Simulation summary

InPt2Mg (space group #139), neutral magnesium vacancy, 32-atom supercell, referenced to the pure elements
functional: PET-MAD-S 1.6 (machine-learned potential)
E_f: 1.9 eV

TiCdNa2O4 (space group #82)
functional: r2SCAN+D3(BJ)-ATM
directional harmonic mean hole mass ⟨1/m_h*⟩⁻¹: 2.856 m0

GaHf2N (space group #194), neutral hafnium vacancy, 32 atoms per supercell
functional: HSE06 hybrid DFT
near-Fermi-level density of states (DOS, window half-width ≈ 0.4 eV): 0.247 states/eV per atom

Cu4AgCa2As3 (space group #115)
functional: MS-PBEl
near-Fermi-level density of states (DOS, window half-width ≈ 0.4 eV): 0.292 states/eV per atom

ZnCu6Au5 (space group #71), mercury replacing gold (site 2 of 3), 1/15 substitution
functional: DFT-LDA
near-Fermi-level density of states (DOS, window half-width ≈ 0.4 eV): 0.281 states/eV per atom

Mn4NbP2 (space group #136)
functional: DFT (PBEsol)
elastic modulus C33: 478.7 GPa
elastic modulus C44: 152.6 GPa
polycrystalline Poisson's ratio ν (Hill average): 0.294
polycrystalline longitudinal elastic wave velocity v_l: 7.645 km/s
aggregate shear-wave velocity V_S: 4.126 km/s
elastic Debye temperature θ_D: 607.1 K

ZnN6 (space group C2), C substituting for N (site 6 of 8), 2.08% C
functional: PBEsol+D3
net magnetic moment of the simulation cell (spin only): 1 μ_B
maximum atom-resolved spin moment: 0.240 μ_B

SnAuLa(11-20) (space group #186), 9.5 Å thin film
functional: DFT (PBEsol)
surface formation energy: 1.2 J m⁻²

Na2KCsTe2 (space group #11)
functional: r2SCAN meta-GGA
directional harmonic mean hole mass ⟨1/m_h*⟩⁻¹: 1.079 m0

InCu6O8 (space group #225)
functional: DFT (PBEsol)
heat of formation: -0.8 eV/atom

Bi2Sb2S3Te3 (space group #10), 2D slab, thickness of 2 layers
functional: HSE06+D3
E_vac − E_VBM: 5.3 eV

CsKAgSb (space group Ama2)
functional: DFT (PBEsol)
elastic Debye temperature θ_D: 119.9 K

Ba4C4BrCl (space group #5)
functional: HSE06 hybrid DFT
remark: doubtful: it includes the strain energy of another functional's geometry
heat of formation: -0.8 eV/atom

α-HfSb2(0 1 0), 3.7 Å thin film
functional: HISS
near-Fermi-level density of states (DOS, window half-width ≈ 0.2 eV): 0.413 states/eV per atom

SnCu3(11-20) (space group #194), 13.7 Å thin film
functional: r2SCAN+SOC
near-Fermi-level density of states (DOS, window half-width ≈ 0.2 eV): 0.323 states/eV per atom

CoRuMgSi(1 1 0) (space group #216), 8.2 Å thin film
functional: HSE06 hybrid DFT
theoretical band gap E_g: 0.0 eV

Au2IrMg3(1 1 0) (space group #123), 11.0 Å thin film
functional: r2SCAN meta-GGA
near-Fermi-level density of states (DOS, window half-width ≈ 0.2 eV): 0.374 states/eV per atom

YKSiSe2S2 (space group #4)
functional: r2SCAN50
remark: doubtful: it includes the strain energy of another functional's geometry
mixing enthalpy with respect to P21 KYSiS4 and P21 KYSiSe4: 3.555 meV/atom

Al2AsSb (space group Pmc21), (010) surface, 21.7 Å film
functional: HISS
theoretical band gap E_g: 1.6 eV

LiBS2 (space group #122)
functional: r2SCAN meta-GGA
heat of formation: -0.9 eV/atom

BeHgS2 (space group I-42d), (110) surface, 3.8 Å film
functional: r2SCAN meta-GGA
electron affinity χ: 3.8 eV

ZnNiHfMg(1 1 0) (space group #216), 8.9 Å thin film
functional: DFT-LDA
remark: doubtful: it includes the strain energy of another functional's geometry
surface formation energy: 1.7 J m⁻²

AgKC2 (space group #123)
functional: AM05
V/N: 24 Å³/atom

AlPS4 (space group #12), 2D slab, 1-layer
functional: BLYP+D3
directional harmonic mean hole mass ⟨1/m_h*⟩⁻¹: 1.164 m0

Ba2La2Zr3TiN10 (space group I4mm)
functional: TASK
near-Fermi-level density of states (DOS, window half-width ≈ 0.4 eV): 0.530 states/eV per atom

alpha-CaF2(3 1 1), 8.2 Å thin film
functional: HSE06 hybrid DFT
average distance from each atom to its closest neighbor: 2.215 Å
geometric slab thickness excluding atomic radii: 7.292 Å
smallest interatomic separation: 2.112 Å

Pt2RuSc3 (space group #123), neutral platinum vacancy, 24-atom supercell, referenced to the pure elements
functional: PET-OMAD-S (machine-learned potential)
E_f: 2.6 eV

Ca8Sr4Ba(1 0 0) (space group #12), 18.9 Å thin film
functional: HSE06 hybrid DFT
theoretical band gap E_g: 0.0 eV

AlIn2BSb4(0 1 0) (space group #8), 6.4 Å thin film
functional: r2SCAN meta-GGA
work function Φ: 4.9 eV

NaRbO(1 0 0) (space group #129), 4.0 Å thin film
functional: BLYP+D3(BJ)
remark: doubtful: it includes the strain energy of another functional's geometry
surface formation energy: 0.6 J m⁻²

Ag2Pd6B(1 1 1) (space group #225), 9.3 Å thin film
functional: DFT (PBEsol)
work function Φ: 5.0 eV

CdPSe2S (space group #12), 2D slab, 1-layer
functional: LDA+SOC
electron effective mass m*: 0.20 m0